{"formula": "chalcopyrite CuGaSe2", "sg": "I-42d", "case": "-0.8% biaxial strain in the (001) plane", "xc": "DFT (PBEsol)", "remark": "without LO-TO splitting", "top zone-centre optical mode [1/cm]": 247, "experiment": "unstrained CuGaSe2 (chalcopyrite, I-42d): highest zone-centre phonon = 273 cm⁻¹ (single crystal, E mode, Raman)"}
{"formula": "perovskite-type RbNbO3", "sg": "Amm2", "case": "-2.4% uniaxial strain along [001]", "xc": "DFT (PBEsol)", "remark": "without LO-TO splitting", "top zone-centre optical mode [1/cm]": 556}
{"formula": "hcp Ru", "sg": "P63/mmc", "case": "-0.5% biaxial strain in the (0001) plane", "xc": "optB88-vdW", "remark": "without LO-TO splitting", "top zone-centre optical mode [1/cm]": 251}
{"formula": "NiAg", "sg": "R-3m", "xc": "SevenNet-l3i5 (machine-learned potential)", "remark": "without LO-TO splitting", "top zone-centre optical mode [1/cm]": 228}